DFT results

With DFT-PBEsol, we obtain for Ti at the Mg position in MgO<sub>2</sub> (magnesium peroxide) [Pa-3] (1 in 16) a substitution energy of 0.37 eV.

Calculations on In substituting for Ge (site 4 of 12) in Ge3Si [R3m] (1 in 36) with DFT-PBEsol (remark: doubtful: it relaxed to a cell whose proportions differ from the given one's by over 8%) yield a substitution energy of 0.84 eV.

Calculations on Zn at the In position (site 5 of 5) in Al<sub>2</sub>As<sub>4</sub>In<sub>5</sub>N<sub>3</sub> [R3m] (1 in 15) with PET-MAD-S 1.6 (machine-learned potential) yield a substitution energy of -0.12 eV.

Calculations on K at the Ca position in CaAl<sub>2</sub>S<sub>4</sub> (calcium thioaluminate) [I422] (1 in 4) with BLYP yield a substitution energy of 2.67 eV.